DFT results

According to phonons alone in r2SCAN, at 300 K, Li3Pd2Pt [P-62m] has a mean free path of electrons at 300 K in r2SCAN of 26.9 nm. At the r²SCAN level, KPtSi [P4/nmm] shows a volume of 24.3 Å³ per atom.